Relaxed structures from a DFT study of Fe on B's site in BAs (F-43m)

They can include metastable forms and reference structures, such as a clean host or a free molecule. Learned potentials proposed many of the starting structures, and made any amorphous part.

A periodic cell (As128B127Fe, net moment 5 μB), relaxed in r2SCAN:
256
Lattice="-9.569 9.569 9.569 9.569 -9.569 9.569 9.569 9.569 -9.569" pbc="T T T"
As 8.246 8.247 -8.246
B 9.563 7.134 -7.134
B 7.133 9.564 -7.134
As 8.369 5.949 -5.949
As 5.948 8.37 -5.949
B 4.781 4.782 -4.782
B 9.567 4.765 -4.764
B 7.171 7.172 -4.775
B 4.764 9.569 -4.764
As 3.585 3.586 -3.586
As 8.372 3.577 -3.577
As 13.15 3.592 -3.591
As 5.976 5.977 -3.582
As 10.762 5.979 -3.585
As 3.576 8.373 -3.577
As 8.37 8.372 -3.585
As 5.978 10.763 -3.585
As 3.591 13.151 -3.591
B 4.786 2.392 -2.391
B 9.568 2.386 -2.386
B 14.344 2.397 -2.396
B 2.39 4.787 -2.391
B 7.177 4.782 -2.389
B 11.957 4.787 -2.39
B 4.781 7.178 -2.389
B 9.567 7.177 -2.391
B 2.385 9.569 -2.386
B 7.176 9.569 -2.391
B 4.785 11.958 -2.391
B 2.395 14.345 -2.396
As 3.592 1.195 -1.195
As 8.372 1.194 -1.193
As 13.154 1.197 -1.197
As 1.194 3.593 -1.195
As 5.982 3.59 -1.194
As 10.763 3.588 -1.195
As 3.589 5.983 -1.194
As 8.372 5.981 -1.195
As 1.192 8.373 -1.193
As 5.98 8.374 -1.195
As 3.587 10.764 -1.195
As 1.196 13.155 -1.197
Fe -0.001 0 0
B 4.788 0 0.001
B 9.568 0 0.001
B 14.348 0 0.001
B 2.434 2.435 0.005
B 7.177 2.392 0.001
B 11.959 2.392 0
B -0.001 4.789 0.001
B 4.803 4.804 0.001
B 9.568 4.784 0.001
B 2.391 7.178 0.001
B 7.182 7.183 0.001
B -0.001 9.569 0.001
B 4.783 9.569 0.001
B 2.391 11.96 0
B -0.001 14.349 0.001
As 3.592 -1.195 1.196
As 8.372 -1.194 1.194
As 13.154 -1.197 1.198
As 5.982 1.197 1.198
As 10.764 1.194 1.194
As 15.543 1.195 1.196
As -1.196 3.593 1.196
As 3.619 3.62 1.199
As 8.373 3.588 1.196
As 13.153 3.59 1.195
As 1.196 5.983 1.198
As 5.99 5.992 1.197
As 10.763 5.981 1.196
As -1.195 8.373 1.194
As 3.587 8.374 1.196
As 8.374 8.375 1.196
As 1.192 10.765 1.194
As 5.98 10.764 1.196
As -1.199 13.155 1.198
As 3.589 13.155 1.195
As 1.194 15.544 1.196
As 1.321 1.322 1.323
B 4.786 -2.392 2.392
B 9.568 -2.386 2.387
B 14.344 -2.397 2.397
B 2.434 0.005 2.435
B 7.177 0 2.393
B 11.959 0 2.393
B 0.004 2.435 2.435
B 4.792 2.397 2.397
B 9.568 2.386 2.387
B 14.35 2.392 2.392
B -2.393 4.787 2.392
B 2.395 4.793 2.397
B 7.178 4.787 2.392
B 11.959 4.782 2.39
B -0.001 7.178 2.393
B 4.785 7.18 2.392
B 9.568 7.177 2.392
B -2.387 9.569 2.387
B 2.385 9.569 2.387
B 7.176 9.569 2.392
B -0.002 11.96 2.393
B 4.781 11.96 2.39
B -2.398 14.345 2.397
B 2.39 14.351 2.392
As 3.585 -3.586 3.587
As 8.372 -3.577 3.578
As 13.15 -3.592 3.592
As 1.194 -1.195 3.594
As 5.982 -1.194 3.59
As 10.763 -1.195 3.588
As -1.196 1.195 3.594
As 3.618 1.199 3.62
As 8.373 1.195 3.588
As 13.153 1.194 3.59
As -3.587 3.586 3.587
As 1.198 3.62 3.62
As 5.985 3.592 3.592
As 10.764 3.578 3.578
As -1.196 5.983 3.59
As 3.591 5.987 3.592
As 8.373 5.979 3.586
As -3.579 8.373 3.578
As 1.194 8.374 3.588
As 5.978 8.375 3.586
As -1.196 10.764 3.588
As 3.576 10.765 3.578
As -3.593 13.151 3.592
As 1.193 13.155 3.59
B 4.781 -4.782 4.783
B 9.567 -4.765 4.765
B 2.39 -2.392 4.787
B 7.177 -2.389 4.783
B 11.957 -2.391 4.787
B -0.001 0 4.79
B 4.803 0 4.805
B 9.568 0 4.785
B -2.393 2.392 4.787
B 2.395 2.397 4.794
B 7.178 2.391 4.787
B 11.959 2.389 4.783
B -4.783 4.782 4.783
B -0.001 4.804 4.805
B 4.786 4.787 4.787
B 9.568 4.765 4.765
B -2.39 7.178 4.783
B 2.39 7.18 4.787
B 7.176 7.177 4.783
B -4.766 9.569 4.766
B -0.001 9.569 4.785
B 4.764 9.569 4.765
B -2.392 11.958 4.787
B 2.388 11.96 4.783
As 8.369 -5.949 5.95
As 10.767 5.949 5.95
As -5.95 8.37 5.95
As 5.948 10.768 5.95
As 5.976 -3.582 5.978
As 10.762 -3.586 5.98
As 3.589 -1.194 5.984
As 8.372 -1.195 5.982
As 1.196 1.197 5.984
As 5.99 1.196 5.992
As 10.763 1.195 5.982
As -1.196 3.59 5.984
As 3.591 3.592 5.987
As 8.373 3.586 5.98
As -3.583 5.977 5.978
As 1.195 5.991 5.992
As 5.981 5.983 5.983
As -1.196 8.374 5.982
As 3.584 8.375 5.98
As 8.373 8.374 5.976
As -3.587 10.763 5.98
As 1.194 10.764 5.982
B 9.563 -7.134 7.135
B 9.573 7.134 7.135
B -7.135 9.564 7.135
B 7.133 9.574 7.135
B 7.171 -4.776 7.173
B 4.781 -2.389 7.178
B 9.567 -2.391 7.177
B 2.391 0 7.178
B 7.182 0 7.183
B -0.001 2.392 7.178
B 4.785 2.391 7.18
B 9.568 2.391 7.177
B -2.39 4.782 7.178
B 2.39 4.787 7.18
B 7.176 4.782 7.178
B -4.777 7.172 7.173
B -0.001 7.183 7.183
B 4.781 7.177 7.178
B -2.392 9.569 7.177
B 2.39 9.569 7.177
As 8.246 -8.247 8.247
As -8.248 8.247 8.247
As 5.948 -5.949 8.371
As 3.576 -3.577 8.373
As 8.37 -3.586 8.372
As 1.192 -1.194 8.374
As 5.98 -1.195 8.374
As -1.195 1.194 8.374
As 3.587 1.195 8.374
As 8.374 1.196 8.376
As -3.579 3.577 8.373
As 1.194 3.588 8.374
As 5.978 3.586 8.375
As -5.95 5.949 8.371
As -1.196 5.981 8.374
As 3.584 5.979 8.375
As 8.373 5.976 8.374
As -3.587 8.372 8.372
As 1.195 8.375 8.376
As 5.974 8.374 8.374
B 7.133 -7.134 9.565
B 4.764 -4.765 9.569
B 2.385 -2.386 9.569
B 7.176 -2.391 9.569
B -0.001 0 9.57
B 4.783 0 9.57
B -2.387 2.386 9.569
B 2.385 2.386 9.57
B 7.176 2.391 9.57
B -4.766 4.765 9.569
B -0.001 4.784 9.569
B 4.764 4.765 9.57
B -7.135 7.134 9.565
B 7.133 7.134 9.574
B -2.392 7.177 9.569
B 2.39 7.177 9.57
As 5.978 -3.586 10.764
As 3.587 -1.195 10.765
As 1.192 1.194 10.765
As 5.98 1.195 10.765
As -1.197 3.588 10.765
As 3.576 3.577 10.766
As 5.948 5.949 10.768
As -3.587 5.979 10.764
As 1.194 5.981 10.765
B 4.785 -2.391 11.959
B 2.391 0 11.961
B -0.002 2.392 11.961
B 4.781 2.389 11.961
B -2.392 4.787 11.959
B 2.388 4.782 11.961
As 3.591 -3.592 13.152
As 1.196 -1.197 13.155
As -1.199 1.197 13.155
As 3.589 1.194 13.155
As -3.593 3.592 13.152
As 1.193 3.59 13.155
B 2.395 -2.397 14.345
B -0.001 0 14.349
B -2.398 2.397 14.345
B 2.39 2.392 14.352
As 1.194 1.195 15.545

A periodic cell (As128B127Fe, charge -1, net moment 4 μB), relaxed in r2SCAN:
256
Lattice="-9.569 9.569 9.569 9.569 -9.569 9.569 9.569 9.569 -9.569" pbc="T T T"
B 9.554 7.144 -7.144
As 8.371 5.955 -5.955
As 8.372 10.759 -5.986
B 4.779 4.781 -4.78
B 9.564 4.767 -4.767
B 7.169 7.173 -4.778
B 7.179 11.956 -4.787
As 3.584 3.584 -3.583
As 8.372 3.579 -3.578
As 13.148 3.593 -3.592
As 5.976 5.977 -3.583
As 10.761 5.981 -3.589
As 3.574 8.373 -3.575
As 8.37 8.372 -3.59
As 5.978 10.762 -3.588
As 3.591 13.152 -3.591
B 4.785 2.389 -2.388
B 9.567 2.387 -2.386
B 14.341 2.399 -2.398
B 2.387 4.782 -2.386
B 7.176 4.782 -2.389
B 11.955 4.789 -2.393
B 4.78 7.177 -2.388
B 9.567 7.178 -2.393
B 2.383 9.568 -2.384
B 7.176 9.568 -2.392
B 4.787 11.957 -2.392
B 2.398 14.347 -2.396
As 17.822 1.303 -1.303
As 3.59 1.194 -1.194
As 8.372 1.194 -1.193
As 13.154 1.198 -1.197
As 1.195 3.582 -1.19
As 5.982 3.59 -1.194
As 10.763 3.589 -1.196
As 15.513 3.62 -1.196
As 3.589 5.981 -1.193
As 8.373 5.982 -1.196
As 1.192 8.372 -1.192
As 5.98 8.374 -1.195
As 3.586 10.765 -1.195
As 1.196 13.159 -1.196
Fe -0.001 0 0
B 4.788 0 0
B 9.568 0 0
B 14.347 0 0
B 2.439 2.433 0.019
B 7.177 2.393 0.002
B 11.958 2.393 -0.001
B 16.696 2.433 -0.018
B -0.001 4.783 0
B 4.807 4.806 0.005
B 9.568 4.786 0
B 14.329 4.806 -0.004
B 2.391 7.176 0.002
B 7.183 7.185 0.002
B -0.001 9.569 0
B 4.783 9.569 0
B 2.391 11.962 -0.001
B -0.001 14.355 0
As 3.59 -1.194 1.195
As 8.372 -1.194 1.194
As 13.154 -1.198 1.198
As 5.982 1.198 1.198
As 10.764 1.194 1.194
As 15.546 1.194 1.195
As 3.623 3.62 1.197
As 8.373 3.589 1.197
As 13.153 3.59 1.194
As 1.196 5.979 1.197
As 5.993 5.994 1.197
As 10.763 5.982 1.197
As -1.194 8.372 1.193
As 3.586 8.373 1.196
As 8.375 8.377 1.197
As 1.192 10.766 1.193
As 5.98 10.764 1.196
As -1.199 13.159 1.197
As 3.589 13.157 1.194
As 1.195 15.555 1.191
As 17.822 -1.303 1.303
As 1.313 1.303 1.303
B 4.785 -2.389 2.389
B 9.567 -2.387 2.387
B 14.341 -2.399 2.399
B 2.439 0.019 2.433
B 7.177 0.001 2.393
B 11.958 -0.001 2.393
B 16.697 -0.019 2.433
B 0.013 2.425 2.425
B 4.795 2.399 2.399
B 9.569 2.387 2.387
B 14.35 2.389 2.389
B 2.398 4.791 2.397
B 7.181 4.789 2.394
B 11.959 4.782 2.39
B 0 7.176 2.391
B 4.787 7.181 2.393
B 9.569 7.178 2.394
B -2.386 9.568 2.385
B 2.383 9.57 2.385
B 7.176 9.57 2.393
B -0.002 11.962 2.391
B 4.78 11.961 2.389
B 2.387 14.356 2.387
As 3.584 -3.584 3.584
As 8.372 -3.579 3.579
As 13.148 -3.593 3.593
As 1.195 -1.19 3.583
As 5.982 -1.194 3.591
As 10.763 -1.196 3.589
As 15.513 -1.197 3.62
As 3.623 1.196 3.62
As 8.373 1.196 3.589
As 13.153 1.194 3.591
As 1.195 3.613 3.614
As 5.987 3.593 3.593
As 10.764 3.579 3.579
As 15.551 3.584 3.584
As -1.195 5.98 3.588
As 3.591 5.986 3.592
As 8.374 5.981 3.59
As -3.576 8.373 3.576
As 1.194 8.373 3.587
As 5.978 8.376 3.589
As -1.196 10.765 3.587
As 3.574 10.765 3.576
As 8.37 10.766 3.591
As -3.593 13.152 3.592
As 1.192 13.158 3.588
B 4.779 -4.781 4.781
B 9.564 -4.768 4.768
B 2.387 -2.387 4.782
B 7.176 -2.389 4.783
B 11.955 -2.393 4.79
B -0.001 0 4.784
B 4.807 0.004 4.807
B 9.568 0 4.786
B 14.329 -0.004 4.807
B 2.398 2.396 4.791
B 7.181 2.393 4.79
B 11.959 2.389 4.783
B -4.782 4.781 4.781
B 0.003 4.801 4.802
B 4.787 4.788 4.789
B 9.572 4.767 4.768
B -2.388 7.176 4.78
B 2.39 7.18 4.787
B 7.179 7.182 4.788
B -4.762 9.565 4.763
B -0.001 9.569 4.784
B 4.76 9.573 4.763
B -2.393 11.958 4.787
B 2.386 11.962 4.78
B 7.169 11.965 4.779
As -5.946 8.372 5.95
As 5.944 10.765 5.95
As 8.371 -5.956 5.956
As 5.976 -3.583 5.978
As 10.761 -3.589 5.982
As 3.589 -1.193 5.981
As 8.373 -1.196 5.983
As 1.196 1.197 5.979
As 5.993 1.196 5.994
As 10.763 1.196 5.983
As -1.195 3.587 5.98
As 3.591 3.591 5.986
As 8.374 3.589 5.982
As -3.582 5.976 5.977
As 1.195 5.99 5.991
As 5.982 5.985 5.986
As 10.764 5.955 5.956
As -1.196 8.373 5.981
As 3.584 8.375 5.979
As 8.372 8.379 5.987
As -3.587 10.763 5.979
As 1.194 10.765 5.981
B 9.554 -7.144 7.145
B 9.582 7.144 7.145
B -7.13 9.55 7.136
B 7.128 9.588 7.136
B 7.169 -4.778 7.173
B 4.78 -2.388 7.177
B 9.567 -2.393 7.179
B 2.391 0.001 7.177
B 7.183 0.001 7.185
B 0 2.391 7.176
B 4.787 2.392 7.181
B 9.569 2.393 7.179
B -2.388 4.78 7.176
B 2.39 4.787 7.18
B 7.179 4.787 7.183
B -4.774 7.17 7.171
B 0 7.182 7.183
B 4.781 7.18 7.181
B -2.392 9.568 7.177
B 2.389 9.57 7.177
As -8.256 8.266 8.266
As 3.574 -3.575 8.373
As 8.37 -3.59 8.373
As 1.192 -1.192 8.373
As 5.98 -1.196 8.374
As -1.194 1.192 8.373
As 3.586 1.195 8.374
As 8.375 1.197 8.377
As -3.576 3.575 8.373
As 1.194 3.586 8.373
As 5.978 3.588 8.376
As -5.946 5.949 8.373
As -1.196 5.98 8.373
As 3.584 5.979 8.375
As 8.372 5.986 8.379
As -3.587 8.371 8.372
As 1.195 8.375 8.376
As 5.977 8.375 8.375
B 2.383 -2.384 9.568
B 7.176 -2.393 9.568
B -0.001 0 9.569
B 4.783 0 9.569
B -2.386 2.384 9.568
B 2.383 2.384 9.57
B 7.176 2.393 9.571
B -4.762 4.763 9.565
B -0.001 4.783 9.569
B 4.76 4.763 9.574
B -7.13 7.136 9.551
B 7.128 7.136 9.588
B -2.392 7.176 9.568
B 2.389 7.176 9.571
As 8.372 -5.987 10.76
As 5.978 -3.588 10.763
As 3.586 -1.195 10.765
As 1.192 1.192 10.766
As 5.98 1.196 10.765
As -1.196 3.586 10.765
As 3.574 3.575 10.766
As 5.944 5.949 10.766
As -3.587 5.979 10.763
As 1.194 5.98 10.766
B 7.179 -4.787 11.956
B 4.787 -2.392 11.958
B 2.391 -0.001 11.962
B -0.002 2.391 11.963
B 4.78 2.388 11.962
B -2.393 4.787 11.959
B 2.386 4.78 11.963
B 7.169 4.778 11.966
As 3.591 -3.592 13.153
As 1.196 -1.197 13.159
As 3.589 1.193 13.158
As -3.593 3.591 13.153
As 1.192 3.587 13.159
B 2.398 -2.396 14.348
B -0.001 0 14.355
B 2.387 2.387 14.357
As 1.195 1.19 15.556
